Computed values

With optB86b-vdW, we obtain for C3Hf2Zr (I4/mmm, tetragonal) a density of states within about 0.2 eV of the Fermi level of 0.137 states/eV per atom. Calculations on B2InN2Sb (P3m1, trigonal) (at 6 gigapascals) with r2SCAN+rVV10 yield a density of states within about 0.2 eV of the Fermi level of 0.122 states/eV per atom. With WC, we obtain for GaNi6Si (P4/mmm, tetragonal) a density of states within about 0.2 eV of the Fermi level of 0.923 states/eV per atom. Calculations on L21 Fe2MnSi with r2SCAN yield a density of states within about 0.2 eV of the Fermi level of 0.948 states/eV per atom, a mean Fermi velocity of 2.966 10⁵ m/s, a spin polarisation near the Fermi level of -33.25 % and a largest spin moment on one atom of 2.537 μB.